Computed values

Crystal & Symmetry & Theory & Remark & Formation energy [eV per atom] \\
\hline
Cu$_2$AlSb & Pmn2$_1$ & DFT-LDA & doubtful: it includes the strain energy of another functional's geometry & 0.00 \\